First-principles data

| Formula | Symmetry | Case | Theory | Theoretical minimum direct energy gap [eV] |
|---|---|---|---|---|
| Mg3HgO4 | C2/m | - | DFT (r2SCAN) | 1.762 |
| Sr₄Ti₃O₁₀ | I4/mmm, no. 139 | under biaxial strain of +1% in the (001) plane, other dimensions fixed | DFT (PBEsol) | 2.134 |